rhombohedral MnNbO3 (manganese niobium oxide) in R-3c, no. 167, moments aligned ferromagnetically by DFT (r2SCAN) => density of states within about 0.2 eV of the Fermi level 0.252 states/eV per atom, spin polarisation near the Fermi level -98.86 %, largest spin moment on one atom 4.425 μB
tetragonal CrPt4RhP (chromium platinum rhodium phosphide) in P4/mmm, no. 123 by DFT-PBEsol (remark: without LO-TO splitting) => highest zone-center phonon frequency 353 cm⁻¹
TiCr2AlC2 in P63/mmc, +1% uniaxial strain along [0001] by DFT (r2SCAN) => net magnetic moment 0.5 μB per atom
Ta5C4N in R-3m by PET-OMat-S (machine-learned potential) => formation energy -0.7 eV per atom
RuPd3Ir2Si3 in Cm by DFT-PBEsol => calculated band gap 0.0 eV
NbWC2 in Pmm2, +2% uniaxial strain along [100] by PET-OMAD-S (machine-learned potential) => volume 11 Å³ per atom
AgAl3 in P63/mmc by DFT (r2SCAN) => volume 18 Å³ per atom
monoclinic CCl3F3Ge in C2/m, no. 12, in the CCl3F3Si lattice by r²SCAN+D3(BJ) (remark: doubtful) => hole mass (harmonic mean over directions) 3.447 m_e
monoclinic Cd2Al3GaSe8 (cadmium aluminum gallium selenide) in C2, no. 5 by SCAN => mean electron effective mass 0.20 electron masses
tetragonal Rb2LaReN4 (rubidium lanthanum rhenium nitride) in I-4, no. 82, at 1 GPa by MS-B86bl => calculated smallest direct gap 2.286 eV
trigonal Fe3Ir2Ni5 intermetallic in P3m1, no. 156 by v2-sregTM => calculated band gap 0.0 eV
orthorhombic Cl2Cr2OTe in Pmmn, no. 59, at 1 GPa by rVV10 => lattice constant a 3.249 Å, lattice constant b 5.350 Å, lattice constant c 13.75 Å, density 4.425 g/cm³, mean distance to the nearest neighbour 2.284 Å, mean distance from the Cl site to its 2 nearest neighbours 2.385 Å
hexagonal AlC2GeW4 in P-6m2, no. 187 by hybrid DFT (HSE06) => bulk modulus 234 GPa
tetragonal InGa2AlSb4 (indium gallium aluminum antimonide) in I-4, no. 82 by hybrid DFT (HSE06) => elastic constant C33 77.24 GPa, elastic constant C44 39.54 GPa, Poisson's ratio (Hill average) 0.248, Vickers hardness (empirical estimate) 4.719 GPa, longitudinal speed of sound in a polycrystal 4.218 km/s, transverse speed of sound in a polycrystal 2.443 km/s
CH4N2O in Pnma, at 2 GPa by CHGNet 0.3.0+D3(BJ) (machine-learned potential) => volume 7 Å³ per atom
orthorhombic Ca3NSb2Sc in Immm, no. 71, uniaxial strain ∥ [010]: -0.5% by MACE-MPA-0 (machine-learned potential) => energy relative to the unstrained cell 0.176 meV/atom, uniaxial stress, positive in tension -0.459 GPa
rhombohedral Sc4IrNi2Zn intermetallic in R-3m, no. 166, uniaxial strain ∥ [1-100]: -0.5% by DFT (r2SCAN) => lattice constant a 4.526 Å, lattice constant c 22.42 Å, density 6.927 g/cm³, mean distance to the nearest neighbour 2.752 Å, shortest distance from Sc to its first shell of neighbours 2.741 Å, longest distance from Sc to its first shell of neighbours 3.294 Å
monoclinic Lu2TaNbO8 (lutetium tantalum niobium oxide) in P2, no. 3 by HSE03 => calculated smallest direct gap 5.008 eV, median energy of the optical transitions 9.700 eV
rhombohedral Mg4STe3 in R3m, no. 160 by DFT (r2SCAN) => shear modulus (Hill average) 14.81 GPa, Young's modulus (Hill average) 39.67 GPa, elastic constant C11 64.28 GPa, elastic constant C12 30.00 GPa, elastic constant C13 27.19 GPa
μ-Co6Ta7 by DFT-PBEsol => volume 14 Å³ per atom
orthorhombic RhCu3Ag2 intermetallic in Amm2, no. 38 by PBEsol+DMFT => largest lasting moment of a d shell in the paramagnet 0.095 μB, largest instantaneous moment of a d shell 1.114 μB, mass enhancement of the quasiparticles 1.119
tetragonal CeNi2P2 (cerium nickel phosphide) in I4/mmm, no. 139 by PET-OMat-S (machine-learned potential) => volume 15 Å³ per atom
rhombohedral Al2AsP in R3m, no. 160, biaxial ε_∥ = -1.6%, (10-10) plane by mBEEF => energy relative to the unstrained cell 6.344 meV/atom, mean in-plane stress, positive in tension -2.942 GPa
trigonal C6Si3Ti2W in P3m1, no. 156 by SCAN => density of states within about 0.4 eV of the Fermi level 0.209 states/eV per atom